DFT results

With r2SCAN meta-GGA, we obtain for an O atom (bonded to 2 Ga and 1 Zn; 3.94 Å from the defect) at an O vacancy holding one H (charge -1; as H on metal; the missing O was bonded to 1 Ga and 3 Zn; nearest metals Ga at 1.8 Å, Zn at 1.9 Å, Zn at 2.5 Å, Zn at 2.9 Å and Zn at 3.3 Å) in amorphous phase of In-Ga-Zn-O with 2:1:3 cation stoichiometry (remark: not checked against measurements; a learned potential made the glass; it may ionize in a larger cell; metals trap two of the electrons, and in HSE06 such forms are almost never as stable as charge +1; without the cell's charged background, about 0.2 eV higher per unit of positive charge; with the core hole its sign may differ) an initial-state oxygen 1s core-electron binding energy minus its mean value in the film without defects of 0.33 eV and an O 1s BE shift (initial state only, same atom, defective minus pristine) of 0.00 eV. Calculations on an O atom (neighbours In at 2.10 Å (which has 4 O), In at 2.17 Å (4 O), In at 2.18 Å (6 O), In at 2.25 Å (7 O); 2.7 Å from the defect) at an O vacancy (charge 0; the missing O was bonded to 4 In; nearest metals In at 1.7 Å, In at 2.2 Å, In at 2.4 Å, In at 2.8 Å and In at 3.3 Å) in amorphous oxide of In and Ga in the atomic ratio 3:1 with r2SCAN meta-GGA (remark: not checked against measurements; a learned potential made the glass; it may ionize in a larger cell; with the core hole its sign may differ) yield an initial-state oxygen 1s core-electron binding energy minus its mean value in the film without defects of 0.65 eV and an O 1s BE shift (initial state only, same atom, defective minus pristine) of 0.29 eV. With r2SCAN meta-GGA, we obtain for an O atom (bonded to 2 In and 1 Ga; 3.21 Å from the defect) at an O vacancy (charge 0; the missing O was bonded to 1 In and 2 Ga; nearest metals Ga at 1.5 Å, In at 2.1 Å, Ga at 2.1 Å, In at 3.0 Å and In at 3.5 Å) in amorphous oxide of In and Ga in the atomic ratio 2:1 (remark: not checked against measurements; a learned potential made the glass; with the core hole its sign may differ) an initial-state oxygen 1s core-electron binding energy minus its mean value in the film without defects of 0.15 eV and an O 1s BE shift (initial state only, same atom, defective minus pristine) of 0.02 eV. Calculations on an O atom (bonded to 2 Ga and 1 Zn; 2.94 Å from the defect) at an O vacancy (charge 0; the missing O was bonded to 2 Ga and 1 Zn; nearest metals Ga at 1.2 Å, Ga at 1.5 Å, Zn at 2.7 Å, Ga at 3.5 Å and Zn at 3.6 Å) in amorphous oxide of Ga and Zn in the atomic ratio 2:1 with r2SCAN meta-GGA (remark: not checked against measurements; a learned potential made the glass; includes a lasting rearrangement of the glass; with the core hole its sign may differ) yield an initial-state oxygen 1s core-electron binding energy minus its mean value in the film without defects of -0.06 eV and an O 1s BE shift (initial state only, same atom, defective minus pristine) of -0.09 eV. With r2SCAN meta-GGA, we obtain for an O atom (bonded to 2 In and 1 Ga; to 1 In and 2 Ga without the defect; 3.24 Å from the defect) at an O vacancy with two H 3.9 and 4.1 Å away (charge 0; as two H on metals; the missing O was bonded to 3 Ga; the metals nearest to the vacant site are Ga at 2.1 Å, Ga at 2.1 Å, Ga at 2.8 Å, Ga at 2.9 Å and Ga at 2.9 Å) in amorphous In-Ga oxide (In:Ga = 1:5) (remark: not checked against measurements; a learned potential made the glass; includes a lasting rearrangement of the glass; with the core hole its sign may differ) an initial-state oxygen 1s core-electron binding energy minus its mean value in the film without defects of -0.10 eV and an O 1s BE shift (initial state only, same atom, defective minus pristine) of 0.28 eV. Calculations on an O atom (bonded to 1 In, 1 Ga and 1 Zn; 2.48 Å from the defect) at an O vacancy holding one H (charge +1; as H on metal; the missing O was bonded to 2 In and 2 Zn; nearest metals Zn at 1.5 Å, In at 2.2 Å, In at 2.3 Å, Zn at 2.3 Å and Zn at 3.4 Å) in amorphous phase of In-Ga-Zn-O with 3:1:1 cation stoichiometry with r2SCAN meta-GGA (remark: not checked against measurements; a learned potential made the glass; without the cell's charged background, about 0.2 eV higher per unit of positive charge; with the core hole its sign may differ) yield an initial-state oxygen 1s core-electron binding energy minus its mean value in the film without defects of -0.13 eV and an O 1s BE shift (initial state only, same atom, defective minus pristine) of -0.13 eV. Calculations on an O atom (neighbours Ga at 1.86 Å (which has 4 O), In at 2.12 Å (5 O), In at 2.14 Å (5 O); 2.19 Å from the defect) at an O vacancy (charge +2; the missing O was bonded to 1 In and 2 Ga; nearest metals Ga at 1.8 Å, Ga at 2.3 Å, In at 2.5 Å, In at 3.1 Å and In at 3.4 Å) in amorphous In-Ga oxide (In:Ga = 1:1) with r2SCAN meta-GGA (remark: not checked against measurements; a learned potential made the glass; without the cell's charged background, about 0.2 eV higher per unit of positive charge; with the core hole its sign may differ) yield an initial-state oxygen 1s core-electron binding energy minus its mean value in the film without defects of 0.52 eV and an O 1s BE shift (initial state only, same atom, defective minus pristine) of 0.77 eV. With r2SCAN meta-GGA, we obtain for an O atom (bonded to 3 In and 1 Zn; to 2 In and 1 Zn without the defect; 3.24 Å from the defect) at an O vacancy (charge +2; the missing O was bonded to 2 In and 2 Zn; nearest metals In at 2.1 Å, In at 2.2 Å, Zn at 2.4 Å, Zn at 2.7 Å and Zn at 3.3 Å) in amorphous oxide of In and Zn in the atomic ratio 1:1 (remark: not checked against measurements; a learned potential made the glass; without the cell's charged background, about 0.2 eV higher per unit of positive charge; with the core hole its sign may differ) an initial-state oxygen 1s core-electron binding energy minus its mean value in the film without defects of 0.34 eV and an O 1s BE shift (initial state only, same atom, defective minus pristine) of 0.48 eV. With r2SCAN meta-GGA, we obtain for an O atom (bonded to 1 In and 2 Ga; 3.50 Å from the defect) at interstitial H (charge +1; as a hydroxyl; nearest metals Ga at 2.3 Å, Ga at 2.4 Å, In at 2.5 Å, Ga at 3.0 Å and In at 3.0 Å) in amorphous oxide of In and Ga in the atomic ratio 1:2 (remark: not checked against measurements; a learned potential made the glass; without the cell's charged background, about 0.2 eV higher per unit of positive charge; with the core hole its sign may differ) an initial-state oxygen 1s core-electron binding energy minus its mean value in the film without defects of 0.31 eV and an O 1s BE shift (initial state only, same atom, defective minus pristine) of -0.01 eV. Calculations on an O atom (bonded to 3 Ga; 2.86 Å from the defect) at an O vacancy holding one H (charge +1; as H on metal; the missing O was bonded to 3 Ga; nearest metals Ga at 1.6 Å, Ga at 2.8 Å, Ga at 3.0 Å, Ga at 3.1 Å and Ga at 3.3 Å) in amorphous Ga2O3 with r2SCAN meta-GGA (remark: not checked against measurements; a learned potential made the glass; without the cell's charged background, about 0.2 eV higher per unit of positive charge; with the core hole its sign may differ) yield an initial-state oxygen 1s core-electron binding energy minus its mean value in the film without defects of 0.57 eV and an O 1s BE shift (initial state only, same atom, defective minus pristine) of 0.40 eV. Calculations on an O atom (bonded to 2 Ga and 1 Zn; 3.92 Å from the defect) at interstitial H (charge +1; as a hydroxyl; nearest metals Ga at 2.5 Å, Zn at 2.6 Å, Zn at 2.7 Å, Ga at 2.8 Å and Zn at 3.0 Å) in amorphous Ga-Zn oxide (Ga:Zn = 1:2) with r2SCAN meta-GGA (remark: not checked against measurements; a learned potential made the glass; includes a lasting rearrangement of the glass; without the cell's charged background, about 0.2 eV higher per unit of positive charge; with the core hole its sign may differ) yield an initial-state oxygen 1s core-electron binding energy minus its mean value in the film without defects of -0.10 eV and an O 1s BE shift (initial state only, same atom, defective minus pristine) of -0.04 eV. Calculations on an O atom (bonded to 1 In, 2 Ga and 1 Zn; 3.92 Å from the defect) at interstitial H (charge -1; as a hydroxyl; nearest metals Zn at 2.2 Å, In at 2.4 Å, In at 2.6 Å, In at 2.8 Å and Ga at 3.3 Å) in amorphous phase of In-Ga-Zn-O with 2:3:1 cation stoichiometry with r2SCAN meta-GGA (remark: not checked against measurements; a learned potential made the glass; metals trap two of the electrons, and in HSE06 such forms are almost never as stable as charge +1; without the cell's charged background, about 0.2 eV higher per unit of positive charge; with the core hole its sign may differ) yield an initial-state oxygen 1s core-electron binding energy minus its mean value in the film without defects of 0.18 eV and an O 1s BE shift (initial state only, same atom, defective minus pristine) of 0.00 eV. Calculations on an O atom (bonded to 1 In and 2 Zn; 2.89 Å from the defect) at interstitial H (charge -1; as H on metal; nearest metals Zn at 1.7 Å, Zn at 1.8 Å, Zn at 2.2 Å, Zn at 2.7 Å and Zn at 2.7 Å) in amorphous oxide of In and Zn in the atomic ratio 1:5 with r2SCAN meta-GGA (remark: not checked against measurements; a learned potential made the glass; usually not the lowest form at this charge; without the cell's charged background, about 0.2 eV higher per unit of positive charge; with the core hole its sign may differ) yield an initial-state oxygen 1s core-electron binding energy minus its mean value in the film without defects of -0.35 eV and an O 1s BE shift (initial state only, same atom, defective minus pristine) of -0.15 eV. With r2SCAN meta-GGA, we obtain for an O atom (bonded to 4 In; 3.04 Å from the defect) at an O vacancy holding two H (charge +2; as one H on metal and a hydroxyl; the missing O was bonded to 2 In and 1 Zn; nearest metals Zn at 1.8 Å, In at 2.2 Å, In at 2.5 Å, In at 3.4 Å and In at 3.4 Å) in amorphous oxide of In and Zn in the atomic ratio 5:1 (remark: not checked against measurements; a learned potential made the glass; without the cell's charged background, about 0.2 eV higher per unit of positive charge; with the core hole its sign may differ) an initial-state oxygen 1s core-electron binding energy minus its mean value in the film without defects of 0.70 eV and an O 1s BE shift (initial state only, same atom, defective minus pristine) of 0.14 eV. With r2SCAN meta-GGA, we obtain for an O atom (bonded to 3 In; 3.83 Å from the defect) at an O vacancy (charge +2; the missing O was bonded to 4 In; nearest metals In at 2.2 Å, In at 2.6 Å, In at 2.7 Å, In at 2.8 Å and In at 3.6 Å) in amorphous In2O3 (remark: not checked against measurements; a learned potential made the glass; includes a lasting rearrangement of the glass; without the cell's charged background, about 0.2 eV higher per unit of positive charge; with the core hole its sign may differ) an initial-state oxygen 1s core-electron binding energy minus its mean value in the film without defects of 0.04 eV and an O 1s BE shift (initial state only, same atom, defective minus pristine) of -0.18 eV. With r2SCAN meta-GGA, we obtain for an O atom (bonded to 1 In and 2 Ga; 3.65 Å from the defect) at an O vacancy (charge +2; the missing O was bonded to 2 Ga and 2 Zn; nearest metals Ga at 2.1 Å, Zn at 2.2 Å, Zn at 2.3 Å, Ga at 2.4 Å and In at 3.4 Å) in amorphous InGaZnO4 (cooled at 3 K/ps) (remark: not checked against measurements; a learned potential made the glass; without the cell's charged background, about 0.2 eV higher per unit of positive charge; with the core hole its sign may differ) an initial-state oxygen 1s core-electron binding energy minus its mean value in the film without defects of 0.30 eV and an O 1s BE shift (initial state only, same atom, defective minus pristine) of 0.00 eV. With r2SCAN meta-GGA, we obtain for an O atom (bonded to 2 Ga and 1 Zn; 3.78 Å from the defect) at interstitial H (charge +1; as a hydroxyl; nearest metals Ga at 2.4 Å, Ga at 2.5 Å, Zn at 2.8 Å, In at 3.4 Å and Zn at 3.5 Å) in amorphous phase of In-Ga-Zn-O with 1:3:6 cation stoichiometry (remark: not checked against measurements; a learned potential made the glass; without the cell's charged background, about 0.2 eV higher per unit of positive charge; with the core hole its sign may differ) an initial-state oxygen 1s core-electron binding energy minus its mean value in the film without defects of 0.51 eV and an O 1s BE shift (initial state only, same atom, defective minus pristine) of 0.33 eV. With r2SCAN meta-GGA, we obtain for an O atom (bonded to 1 Ga and 3 Zn; 3.79 Å from the defect) at an O vacancy (charge 0; the missing O was bonded to 2 Ga and 1 Zn; nearest metals Ga at 1.4 Å, Zn at 1.8 Å, Ga at 2.0 Å, Zn at 3.1 Å and Zn at 3.2 Å) in amorphous oxide of Ga and Zn in the atomic ratio 1:1 (remark: not checked against measurements; a learned potential made the glass; with the core hole its sign may differ) an initial-state oxygen 1s core-electron binding energy minus its mean value in the film without defects of 0.15 eV and an O 1s BE shift (initial state only, same atom, defective minus pristine) of -0.23 eV. Calculations on an O atom (bonded to 2 In and 2 Zn; 2.52 Å from the defect) at interstitial H (charge -1; as H on metal; nearest metals Zn at 1.8 Å, Zn at 1.8 Å, Zn at 2.5 Å, Zn at 2.7 Å and In at 3.0 Å) in amorphous phase of In-Ga-Zn-O with 1:1:2 cation stoichiometry with r2SCAN meta-GGA (remark: not checked against measurements; a learned potential made the glass; usually not the lowest form at this charge; without the cell's charged background, about 0.2 eV higher per unit of positive charge; with the core hole its sign may differ) yield an initial-state oxygen 1s core-electron binding energy minus its mean value in the film without defects of -0.17 eV and an O 1s BE shift (initial state only, same atom, defective minus pristine) of -0.17 eV. Calculations on an O atom (bonded to 2 Ga and 2 Zn; to 2 Ga and 1 Zn without the defect; 2.33 Å from the defect) at an O vacancy holding two H (charge +2; as one H on metal and a hydroxyl; the missing O was bonded to 1 Ga and 3 Zn; nearest metals Ga at 1.8 Å, Zn at 1.9 Å, Zn at 2.5 Å, Ga at 3.2 Å and Zn at 3.2 Å) in amorphous oxide of Ga and Zn in the atomic ratio 1:5 with r2SCAN meta-GGA (remark: not checked against measurements; a learned potential made the glass; without the cell's charged background, about 0.2 eV higher per unit of positive charge; with the core hole its sign may differ) yield an initial-state oxygen 1s core-electron binding energy minus its mean value in the film without defects of 0.20 eV and an O 1s BE shift (initial state only, same atom, defective minus pristine) of 0.29 eV. With r2SCAN meta-GGA, we obtain for an O atom (bonded to 2 In and 1 Ga; 1.54 Å from the defect) at interstitial H (charge -1; as a hydroxyl; nearest metals Ga at 2.4 Å, Ga at 2.5 Å, Zn at 2.5 Å, In at 2.7 Å and In at 2.7 Å) in amorphous phase of In-Ga-Zn-O with 3:2:1 cation stoichiometry (remark: not checked against measurements; a learned potential made the glass; it may ionize in a larger cell; metals trap two of the electrons, and in HSE06 such forms are almost never as stable as charge +1; without the cell's charged background, about 0.2 eV higher per unit of positive charge; with the core hole its sign may differ) an initial-state oxygen 1s core-electron binding energy minus its mean value in the film without defects of -0.19 eV and an O 1s BE shift (initial state only, same atom, defective minus pristine) of 0.18 eV. Calculations on an O atom (bonded to 3 Zn; 3.12 Å from the defect) at interstitial H (charge -1; as H on metal; nearest metals Zn at 1.6 Å, Zn at 1.7 Å, Zn at 3.2 Å, Zn at 3.2 Å and Zn at 3.2 Å) in amorphous oxide of In and Zn in the atomic ratio 1:2 with r2SCAN meta-GGA (remark: not checked against measurements; a learned potential made the glass; usually not the lowest form at this charge; without the cell's charged background, about 0.2 eV higher per unit of positive charge; with the core hole its sign may differ) yield an initial-state oxygen 1s core-electron binding energy minus its mean value in the film without defects of -0.51 eV and an O 1s BE shift (initial state only, same atom, defective minus pristine) of -0.08 eV.